CO2-V: calculated and measured properties

### Bulk modulus
| source | value | notes |
|---|---|---|
| HSE06 hybrid DFT | 161.2 GPa | calculated |
| DFT (PBEsol) | 147.6 GPa | calculated |
| PET-OMAD-S (machine-learned potential) | 145.8 GPa | calculated |
| GAM | 154.4 GPa | calculated |
| r2SCAN meta-GGA | 160 GPa | calculated |
| MACE-MPA-0 (machine-learned potential) | 131.2 GPa | calculated |
| Hartree-Fock | 189 GPa | calculated |
| DFT-LDA | 161.1 GPa | calculated |
| r2SCAN+rVV10 | 164 GPa | calculated |
| experiment | 136 GPa | V (partially collapsed β-cristobalite), EOS fit to 8-65 GPa data, XRD equation of state |
| experiment | 114 GPa | V (partially collapsed β-cristobalite), EOS fit to data up to 120 GPa, XRD equation of state |